We ran DFT-LDA on Al2Ge2O7(010) (space group P21/c) (9.6 Å film) and found that its calculated smallest direct gap is 2.919 eV.
We ran hybrid DFT (HSE06) on RbNa4I5(110) (space group C2/m) (8.8 Å film) and found that its mean distance to the nearest neighbour is 3.045 Å, its distance between the film's outermost nuclei is 8.291 Å and its shortest distance between two atoms is 2.879 Å.
We ran PET-MAD-S 1.6 (machine-learned potential) on TaVWSi6 (space group Fmm2) and found that its volume is 13.4 Å³/atom.
When a 2D form of SrCdAsI (space group R-3m) (2 layers) is calculated with rVV10, the electron affinity is 5.06 eV.
When Sr2IrGe (space group R3m) is calculated with DFT-LDA, the density of states within about 0.4 eV of the Fermi level is 0.816 states/eV per atom.
When a Nb_W center (next to 6 Te) in W2STe3 (space group P-3m1) (8.33% Nb) is calculated with DFT (r2SCAN) (remark: doubtful), the net spin moment of the cell is 0.183 μB and the largest spin moment on one atom is 0.039 μB.
We ran r²SCAN+D3(BJ)-ATM on a Ge_Si center (next to 4 Pt, 3 Si and 3 Ti) in TiPtSi2 (space group Pmn21) (1 in 16) and found that its density of states within about 0.4 eV of the Fermi level is 0.438 states/eV per atom.
When a (11-20)-cut slab of Ca2N (about 7 Å thick, with Ba for the outermost Ca) is calculated with DFT (r2SCAN), the density of states within about 0.2 eV of the Fermi level is 0.404 states/eV per atom.